Simulation summary

BiAsTe2S (P2/m), on the lattice of BiSbTe2S / HSE03 / calculated smallest valence-to-conduction band gap at the same k-point: 0.566 eV